First-principles data

the reaction Rh(acac)(CO)2* → Rh(acac)(CO)* + CO* on Rh(111) precovered with 10.2 O per nm², 1.57 nm² cell, acac: acetylacetonate | RPBE//rev-vdW-DF2 (remark: DFT didn't follow the whole path; it binds differently on the clean surface) | transition-state energy relative to that on the clean surface, both referenced to the gas phase: 1.72 eV
Ni(CO)4* dissociation to Ni(CO)3* + CO* on Si-precovered NiSi(111) (Ni/Si termination, 2.6 Si adatoms nm⁻²), slab cell with a surface area of 1.16 nm² | r²SCAN+rVV10//rev-vdW-DF2 (remark: the same calculation in rev-vdW-DF2 missed its lab check on clean surfaces' barriers; only an estimate, as no saddle converged; it binds differently on the clean surface; the clean surface's value is doubtful) | transition-state energy relative to that on the clean surface, both referenced to the gas phase: 1.46 eV
reaction MoH2Cp2* → MoH2(cyclo[CCHCHCHCH])(Cp)* + H* on Mo(110) precovered with 1.1 (Cp) per nm², slab cell with a surface area of 1.75 nm² | r²SCAN+rVV10//rev-vdW-DF2 (remark: the same calculation in rev-vdW-DF2 missed its lab check on clean surfaces' barriers; the clean surface's value is doubtful) | transition-state energy relative to that on the clean surface, both referenced to the gas phase: 0.31 eV
the reaction SiH(CH3)3* → Si(CH3)3* + H* on Ru(0001) precovered with 11.8 Si per nm², 1.02 nm² cell | r²SCAN+rVV10//rev-vdW-DF2 (remark: the same calculation in rev-vdW-DF2 missed its lab check on clean surfaces' barriers; the surface itself rearranges; counts from the reactant's rearranged layer; the clean surface's value is doubtful) | transition-state energy relative to that on the clean surface, both referenced to the gas phase: 0.13 eV
reaction Co(CH2CHCH2)(CO)3* → Co(CH2CHCH2)(CO)2* + CO* on Co/Si-terminated CoSi(100) precovered with 3.8 CO per nm², slab cell with a surface area of 1.56 nm² | RPBE//rev-vdW-DF2 (remark: the barrier may be too high, as the path starts above the reactants' lowest state; an earlier saddle may be higher; the clean surface's value is doubtful; the clean surface's cell may differ in width) | transition-state energy relative to that on the clean surface, both referenced to the gas phase: 0.28 eV
reaction CpH* → (Cp)* + H* on Al/Ni-terminated NiAl(110) precovered with 6.4 Al(CH3) per nm², slab cell with a surface area of 0.94 nm² | optB88-vdW//rev-vdW-DF2 (remark: the same calculation in rev-vdW-DF2 missed its lab check on clean surfaces' barriers; the layer rearranges into a higher form than its reference, and a lower one may exist; it binds differently on the clean surface) | transition-state energy relative to that on the clean surface, both referenced to the gas phase: 2.19 eV
dissociation of adsorbed HCl into adsorbed Cl and H on Ir(111) with 5.8 preadsorbed CO per nm², slab cell with a surface area of 1.03 nm² | optB88-vdW//rev-vdW-DF2 (remark: the same calculation in rev-vdW-DF2 missed its lab check on clean surfaces' barriers; it binds differently on the clean surface) | transition-state energy relative to that on the clean surface, both referenced to the gas phase: 0.01 eV
reaction Cu(dmap)2* → Cu(dmap)* + dmap* on Al-terminated θ-CuAl2(001) precovered with 1.1 dmap per nm², 1.83 nm² cell, dmap: 1-dimethylamino-2-propoxide | optB88-vdW//rev-vdW-DF2 (remark: the same calculation in rev-vdW-DF2 missed its lab check on clean surfaces' barriers; the surface itself rearranges; it binds differently on the clean surface) | transition-state energy relative to that on the clean surface, both referenced to the gas phase: 0.28 eV
H loss from SiH4* to give SiH3* and H* on the Si-terminated (112) facet of tetragonal-phase MoSi2 already carrying 7.3 O adatoms per nm², slab cell with a surface area of 1.24 nm² | optB88-vdW//rev-vdW-DF2 (remark: the same calculation in rev-vdW-DF2 missed its lab check on clean surfaces' barriers; the layer has a lower arrangement that the search missed; the surface itself rearranges; counts from the reactant's rearranged layer; may include a further rebuilding of the surface; it binds differently on the clean surface) | transition-state energy relative to that on the clean surface, both referenced to the gas phase: 0.06 eV
reaction SiH3N(CH3)2* → N(CH3)2* + SiH3* on Si-terminated IrSi(011) (axes b < a < c) precovered with 3.8 PF3 per nm², slab cell with a surface area of 1.57 nm² | RPBE//rev-vdW-DF2 (remark: only an estimate, as no saddle converged; the clean surface's value is doubtful; it binds differently on the clean surface) | transition-state energy relative to that on the clean surface, both referenced to the gas phase: 2.19 eV
the reaction AlH3(N(CH3)3)* → AlH3* + N(CH3)3* on Al/Sc-terminated Al3Sc(111) precovered with 10.3 Sc per nm², 1.16 nm² cell | RPBE//rev-vdW-DF2 (remark: the clean surface's value is doubtful; further bonds break past the saddle) | transition-state energy relative to that on the clean surface, both referenced to the gas phase: -1.18 eV